DFT results

Formula & Case & Method & Remark & Initial-state ΔBE(Ga 1s) vs. the Ga mean in the defect-free film [eV] & Initial-state Ga 1s core-level binding energy shift relative to the same atom in the defect-free structure [eV] \\
\hline
InGaZnO$_{4}$ (amorphous, low density, 4.75 g/cm³) & Ga atom (neighbours O at 1.79, 1.82, 1.82 and 1.92 Å; nearest metal Zn at 2.94 Å; 2.55 Å from the defect) at interstitial H (charge +1; as a hydroxyl; nearest metals Ga at 2.6 Å, In at 2.8 Å, Ga at 2.9 Å, Zn at 3.0 Å and Zn at 3.4 Å) & DFT (r2SCAN) & not checked against measurements; a learned potential made the glass; without the cell's charged background, about 0.2 eV higher per unit of positive charge; with the core hole its sign may differ & 0.48 & 0.64 \\